Simulation summary

an O vacancy near the nitrided SiO2/4H-SiC interface (polar faces) (in amorphous SiO2, 4.3 Å from interface 2 (nitrided SiO2 on C-face 4H-SiC(000-1)), site bonded to 2 Si) was studied in r2SCAN (remark: one site in one model; one charge is only metastable; the same calculation in HSE06 missed its lab check), where its Et − Ev (+1/0), 4H-SiC equals -0.95 eV.